DFT results

With r²SCAN+rVV10, we obtain for Ti(OiPr)4 adsorbed on bare Co(0001) (molecular adsorption, coverage 0.68 nm⁻²) a shortest bond from adsorbate O to surface Co of 2.09 Å, a largest change in Ti-O bond length on adsorption of 0.053 Å, a largest change in C-O bond length on adsorption of 0.027 Å and a largest change in C-H bond length on adsorption of 0.013 Å.